Simulation summary

Q: What does r²SCAN+rVV10 give for bare buckled-dimer Si(100), p(2×2) cell, following HBr adsorption to 6.8 × 10¹⁴ molecules cm⁻² (1.18 nm² surface cell) (remark: a rebuilt layer, which a real surface needn't reach; from a provisional projection)?
A: The mean ICOHP in the starting surface of the silicon–silicon back bonds that remain intact, surface Si subsequently bonded to 1 added H is -5.35 eV and the mean ICOHP per intact Si–Si back bond in the modified surface, surface Si carrying 1 added H is -5.47 eV.